First-principles data

Within r²SCAN+U, monoclinic Ni3Co3Te2O16 (Cm) is found to have a nearest neighbours (Ni–O) of 1.84 Å, a nearest neighbours (Co–O) of 1.85 Å and a nearest neighbours (Te–O) of 1.89 Å.